[one-shot HSE06 on r2SCAN+rVV10 orbitals and geometries] free-standing (-111) slab of monoclinic (P21/c) Hf0.5Zr0.5O2 with 6 cation layers, Hf and Zr in alternate planes, bare, doped with 2 N for O and 1 O vacancy per 44 Å² cell, dopants in the second cation layer (remark: not checked against measurements; includes a move of the O vacancy to the surface): nitrogen doping energy ΔE for film + NH3 → doped film + H2O = 2.567 eV per N
[PBEsol on r2SCAN+rVV10 geometries] free-standing (-111) slab of monoclinic (P21/c) ZrO2 with 6 cation layers, bare, doped with 2 N for O and 1 O vacancy per 44 Å² cell, dopants in the outermost cation layer (remark: not checked against measurements): nitrogen doping energy ΔE for film + NH3 → doped film + H2O = 2.406 eV per N, change in vacuum-level offset upon doping (face nearer the dopants minus far face) = -0.83 eV
[one-shot HSE06 on r2SCAN+rVV10 orbitals and geometries] vacuum-separated HfO2 (100) slab containing 6 cation planes and constructed from the non-centrosymmetric orthorhombic structure (space group Pca2_1), polar axis c, 1×2 cell, bare, doped with 2 N for O and 1 O vacancy per 51 Å² cell, dopants in the middle layers (remark: not checked against measurements; the doped film is only metastable): nitrogen doping energy ΔE for film + NH3 → doped film + H2O = 3.148 eV per N